First-principles data

SCAN run on AuBiMo₂O₆ (space group Pmm2) (remark: doubtful: it includes the strain energy of another functional's geometry) finished: formation enthalpy = -1.4 eV/atom